Crystal & Space group & Functional & θD from the mean sound velocity [K] \\
\hline
orthorhombic Hf₃Ti₂In & No. 65 & GGA-PBEsol & 257.6 \\